At the ωB97M-V/SMD//B3LYP-D4 with no outer waters level, [Cu(C$_5$H$_8$NO$_2$)(H$_2$O)$_4$]+ in aqueous media (octahedral, doublet, ligand bound by 1 amine N and 1 carboxyl O; ligand, in any protonation state: L-prolinate) shows a Wiberg bond index between Cu and the carboxyl O of the ligand of 0.24, a Wiberg bond index between Cu and the amine N of the ligand of 0.27, a smallest Wiberg bond order among the Cu–OH2 bonds of 0.06 and a maximum Cu–OH₂ Wiberg bond index of 0.15.